DFT results

With RPBE-D3//r²SCAN+rVV10, we obtain for thiophene adsorbed on Si(100)-(2×1), with one H on each dimer atom (adsorbed without dissociation, 0.85/nm²) (remark: not checked against measurements) an adsorption energy (negative if bound) of -0.30 eV. Calculations on an O atom (bonded to 3 In and 1 Zn at 1.94 to 2.26 Å) in non-crystalline In-Zn oxide of metal composition In:Zn = 2:1 (quenched sample no. 1, free of defects) with r²SCAN with semicore states (remark: such values missed their lab check; a learned potential made the glass) yield a quadrupole coupling C_Q of ¹⁷O of 2.69 MHz. Calculations on tricarbonyl(trimethylenemethane)ruthenium adsorbed on a full inhibitor layer of butylphosphonic acid (bound by BuPO3H2 + OH* → PC4H10O3* + H2O; 5.6 per nm²) on Cu₂O(100) with 5.6 bridging OH/nm² (model of native copper oxide) (1.43 nm² periodic slab, gas held at 10 Pa) with transition-state theory on HSE06-D3(BJ)//r²SCAN+rVV10 (remark: not checked against measurements; with estimated vibrations) yield a log10 of the equilibrium fractional coverage by the intact molecule, ignoring reactions (250 °C) of -10.9. Calculations on LuAgPb in P6̄2m, no. 189 (crystal structure from r2SCAN) with LAK + Boltzmann transport with a constant mean free path (remark: the same calculation in r2SCAN missed its lab check; so anisotropic that a polycrystal's value can lie far from the mean) yield an ordinary weak-field Hall coefficient at 295 K (negative if electron-like) (field along a) of -34.3 ×10⁻¹⁰ m³/C, an ordinary weak-field Hall coefficient at 295 K (negative if electron-like) (field along c) of 84.9 ×10⁻¹⁰ m³/C and an ordinary weak-field Hall coefficient at 295 K (negative if electron-like) (averaged over directions) of 5.41 ×10⁻¹⁰ m³/C. Calculations on the formation of the loosely bound complex InCl(NH₃)⁻ and a free Cl atom by DEA to InCl₂(NH₃) in the gas phase with B2GP-PLYP-D3(BJ)//ωB97X-D3(BJ) (remark: not checked against measurements) yield a thermochemical threshold energy at 0 K of 2.03 eV. With a collision-limit estimate on PBE0-D3(BJ), we obtain for the gas-phase reaction MoO2(tBu-amd)2 → MoO2(tBu-amd) + tBu-amd (tBu-amd: N,N'-di-tert-butylacetamidinato) (remark: not checked against measurements) a log10 of an upper bound on the high-pressure rate constant in s⁻¹ (200 °C) of -2.3, a log10 of an upper bound on the high-pressure rate constant in s⁻¹ (300 °C) of 2.1 and a log10 of an upper bound on the high-pressure rate constant in s⁻¹ (400 °C) of 5.2. With ωB97M-V//r²SCAN+rVV10, we obtain for SiF4 adsorbed on amorphous Si3N4 with 4.3 NH2 and 4.3 NH per nm² (coverage 0.86 per nm², intact) (remark: not checked against measurements; one small patch, and a learned potential made the glass; the surface is metastable, as it has a lower form; at best metastable, as a reacted form is lower in r2SCAN+rVV10) an adsorption energy (negative if bound) of -0.93 eV. Calculations on the bond scission of adsorbed CH₃CH₂I that gives C₂H₅* and I* on ruthenium (0001) with r²SCAN+rVV10//rev-vdW-DF2 (remark: not checked against measurements) yield a reaction energy (each species adsorbed separately) of -1.84 eV. With scalar-relativistic r²SCAN, we obtain for a neutral Br atom interacting with a neutral Ta atom in vacuum (lowest state found, E_int/Vnn, with Vnn the nuclear repulsion energy) (remark: not checked against measurements; lacks spin-orbit coupling, which matters here) a screening function (1.8 Å apart) of 0.000107, a screening function (2 Å apart) of -0.000105 and a screening function (2.2 Å apart) of -0.000222. Calculations on an F atom (bonded to C; F-C 1.31 Å; one of 4 alike) of gaseous hexafluorobutadiene (C4F6) (isolated-molecule calculation) with PBEsol ΔSCF on r²SCAN+rVV10 geometries yield a core-level F 1s binding energy (from the vacuum level, calibrated to one measured line) of 694.74 eV and a core-level F 1s binding-energy shift (relative to F bonded to H in gaseous HF) of 0.43 eV. With ωB97M-V//ωB97X-D3(BJ), we obtain for vapor-phase CoCl(CO)₂ splitting into neutral CoCl(CO) and CO fragments (remark: not checked against measurements) a bond dissociation energy at 0 K of 0.83 eV. With harmonic transition-state theory on optB88-vdW//rev-vdW-DF2, we obtain for the reaction Rh(Me-amd)* + H* → Rh* + HMe-amd* on Si-terminated MnP-type RhSi(011) (axes b < a < c) (HMe-amd: N,N'-dimethylacetamidine, Me-amd: N,N'-dimethylacetamidinate) (remark: the same calculation in rev-vdW-DF2 missed its lab check on barriers; the saddle is only one stage's, and another may be higher; DFT didn't follow the whole path) a log10 of the forward rate constant in s⁻¹ (200 °C, per site at unit coverages) of 3.2, a log10 of the forward rate constant in s⁻¹ (300 °C, per site at unit coverages) of 4.8, a log10 of the forward rate constant in s⁻¹ (400 °C, per site at unit coverages) of 6.0 and a log10 of the backward rate constant in s⁻¹ (300 °C, per site at unit coverages) of 9.3. With HSE06 on r²SCAN geometries, we obtain for a Zn atom (bonded to 4 O at 1.93 to 2.08 Å) in amorphous InGaZnO4 of low density (5.53 g/cm³) (defect-free, quenched sample 6) (remark: such values missed their lab check; a learned potential made the glass; the sign means little, as η is near 1) a quadrupole coupling C_Q of ⁶⁷Zn of 21.6 MHz. With r²SCAN-D4//ωB97X-D3(BJ), we obtain for the gas-phase dissociative electron attachment e⁻ + GaH3(AsH3) → GaH2(AsH3) + H⁻ (remark: not checked against measurements) a thermochemical threshold energy at 0 K of 2.63 eV. Calculations on dissociative ionization of gaseous RhCl(NH₂) to RhCl⁺ + NH₂ + 2e⁻ by electron impact with r²SCAN-D4//ωB97X-D3(BJ) (remark: not checked against measurements; a ground state's spin is unsure) yield a thermochemical threshold energy at 0 K of 11.37 eV. With DFT-r2SCAN, we obtain for an In atom (bonded to 5 O; 2.51 Å from the defect) at interstitial H (charge +1; as a hydroxyl; nearest metals In at 2.5 Å, In at 2.5 Å, In at 2.7 Å, In at 2.8 Å and In at 2.9 Å) in glassy In₂O₃ (remark: not checked against measurements; a learned potential made the glass; without the cell's charged background, about 0.2 eV higher per unit of positive charge; with the core hole its sign may differ) an initial-state In 1s binding-energy shift (relative to its element's mean in the defect-free film) of -0.07 eV and an initial-state In 1s binding-energy shift (relative to the same atom without the defect) of 0.17 eV.